DFT results

Task: estimate the r2SCAN result for dilute-limit Ge incorporation in MgHf$_5$N$_6$ [C2/m, no. 12].
Answer: heat of solution of Ge 3.43 eV, heat of solution of Ge at saturation 3.59 eV and change of volume by one atom of Ge 15.9 Å³

Q: What does r2SCAN give for dilute-limit Ge incorporation in Hf$_2$SnN MAX phase?
A: The heat of solution of Ge is -0.16 eV, the heat of solution of Ge at saturation is 1.13 eV and the change of volume by one atom of Ge is -6.4 Å³.

Task: estimate the r2SCAN result for a dilute Ge solute in YZr5N4 [C2/m].
Answer: heat of solution of Ge 0.74 eV, heat of solution of Ge at saturation 2.92 eV and change of volume by one atom of Ge 16.0 Å³

Task: estimate the r2SCAN result for a dilute Ge solute in FeCo6 [C2/m].
Answer: heat of solution of Ge 0.03 eV, heat of solution of Ge at saturation 0.41 eV and change of volume by one atom of Ge 1.5 Å³

Task: estimate the r2SCAN result for dilute-limit Ge incorporation in HfTa$_5$Mo$_6$ [Immm, no. 71].
Answer: heat of solution of Ge -0.75 eV, heat of solution of Ge at saturation 1.40 eV and change of volume by one atom of Ge 0.1 Å³

Q: What does r2SCAN give for a dilute Ge solute in B2 YRh [Pm-3m]?
A: The heat of solution of Ge is -0.85 eV, the heat of solution of Ge at saturation is 0.95 eV, the change of volume by one atom of Ge is 5.5 Å³ and the binding energy of Ge with a vacancy is 0.22 eV.

Q: What does r2SCAN give for dilute-limit Ge incorporation in hexagonal TaSi$_2$?
A: The heat of solution of Ge is 0.29 eV, the heat of solution of Ge at saturation is 0.29 eV and the change of volume by one atom of Ge is 2.3 Å³.

Q: What does PBEsol give for dilute-limit Ge incorporation in rock-salt ZrN [Fm$\bar{3}$m, no. 225]?
A: The heat of solution of Ge is 2.49 eV, the heat of solution of Ge at saturation is 2.49 eV and the change of volume by one atom of Ge is 1.1 Å³.

Q: What does r2SCAN give for dilute-limit Ge incorporation in W$_2$C [P$\bar{3}$1m, no. 162]?
A: The heat of solution of Ge is 3.07 eV, the heat of solution of Ge at saturation is 3.07 eV and the change of volume by one atom of Ge is 1.0 Å³.